Compound & System & Functional & Remark & Reaction enthalpy ΔH at T = 298 K [eV] \\
\hline
reaction Ni(CH2CHCH2)2(g) + 2 SiH2I2(g) → NiSi(s) + SiI4(g) + 2 C2H4(g) + C2H2(g) + 2 H2(g) & - & CCSD(T) with measured sublimation enthalpies and rev-vdW-DF2's formation energy of the solid & - & 0.39 \\
reaction MoO2Br2(g) + 5 SiH2I2(g) → MoSi2(s) + SiBr2(g) + 2 SiO(g) + 5/2 H2(g) + 5 HI(g) + 5 I(g) & - & ωB97M-V with measured sublimation enthalpies and rev-vdW-DF2's formation energy of the solid & this method missed its lab check & 11.19 \\
reaction 1/2 [Cu(Me-amd)]2(g) + 7/2 [AlH(CH3)2]2(g) → CuAl2(s) + Al(Me-amd)(CH3)2(g) + 4 Al(CH3)3(g) + 7/2 H2(g) & Me-amd: N,N'-dimethylacetamidinate & ωB97M(2) with measured sublimation enthalpies and rev-vdW-DF2's formation energy of the solid & the same calculation in ωB97M-V missed its lab check & 0.06 \\
reaction Co(iPr-amd)2(g) + 24 H2O(g) → Co(s) + 12 CO2(g) + 4 HCN(g) + 39 H2(g) & iPr-amd: N,N'-diisopropylacetamidinate & ωB97M(2) with measured sublimation enthalpies & the same calculation in ωB97M-V missed its lab check & 18.24 \\
overall deposition reaction WF6(g) + 3 H2O(g) → W(s) + 3/2 O2(g) + 6 HF(g) & - & ωB97M-V with measured sublimation enthalpies & this method missed its lab check & 9.22 \\
reaction Pt(acac)2(g) + 6 O2(g) → Pt(s) + 6 CO2(g) + 4 CO(g) + 7 H2(g) & acac: acetylacetonate & ωB97M(2) with measured sublimation enthalpies & the same calculation in ωB97M-V missed its lab check & -22.07 \\
Ti(CH3CH(CH3)O)4(gas) + 2 SiH3CH3(gas) → TiSi2(solid) + 4 CH3C(CH3)O(gas) + 4 H2(gas) + 2 CH4(gas) & - & ωB97M-V with measured sublimation enthalpies and rev-vdW-DF2's formation energy of the solid & this method missed its lab check & 3.66 \\
reaction Ni(tmeda)Cl2(g) + 1/2 N2H4(g) → Ni(s) + tmeda(g) + 1/2 N2(g) + 2 HCl(g) & tmeda: tetramethylethylenediamine & CCSD(T) with measured sublimation enthalpies & - & 0.99 \\
the reaction 5 Ti(CH3CH(CH3)O)4(g) + 3 SiCl4(g) → Ti5Si3(s) + 20 CH3C(CH3)O(g) + 4 H2(g) + 12 HCl(g) & - & ωB97M-V with measured sublimation enthalpies and rev-vdW-DF2's formation energy of the solid & this method missed its lab check & 32.99 \\